Calculated properties

According to HSE06 hybrid DFT, a strontium atom occupying a lanthanum lattice site neighboring a magnesium atom occupying an aluminum lattice site (Sr_La–Mg_Al) in rhombohedral AlLaO3 (space group No. 167) (remark: the host may rearrange around Mg_Al–Sr_La(+2); a level of Mg_Al–Sr_La may be missing; shallow levels aren't counted) has a maximum stable charge of 2 e. According to HSE06 hybrid DFT, a gallium substitutional neighboring an aluminum substitutional (Ga_Ge–Al_Ge) in Ge (remark: shallow levels aren't counted) has a maximum stable charge of 0 e. At the HSE06 hybrid DFT level, an yttrium atom occupying a germanium lattice site neighboring an yttrium atom occupying a germanium lattice site (Y_Ge–Y_Ge) in alpha-quartz GeO2 (remark: shallow levels aren't counted) shows a maximum stable charge of 0 e. According to HSE06 hybrid DFT, a lanthanum atom occupying a hafnium lattice site neighboring an aluminum atom occupying a silicon lattice site (La_Hf–Al_Si) in HfSiO4 (space group No. 141) (remark: the host may rearrange around Al_Si–La_Hf(+1); Al_Si–La_Hf can rearrange into a lower defect; shallow levels aren't counted) has a maximum stable charge of 1 e. According to HSE06 hybrid DFT, an oxygen-site vacancy neighboring a hafnium atom occupying an aluminum lattice site (V_O–Hf_Al) in theta-Al2O3 (remark: Hf_Al–v_O(+3) is lower with its parts further apart; shallow levels aren't counted) has a maximum stable charge of 3 e. At the HSE06 hybrid DFT level, a gallium-site vacancy neighboring a beryllium atom occupying a gallium lattice site (V_Ga–Be_Ga) in GaSb (remark: Be_Ga–v_Ga can rearrange into a lower defect; shallow levels aren't counted) shows a maximum stable charge of -1 e. At the HSE06 hybrid DFT level, a boron substitutional neighboring an aluminum substitutional (B_Si–Al_Si) in Si (remark: shallow levels aren't counted) shows a maximum stable charge of 0 e.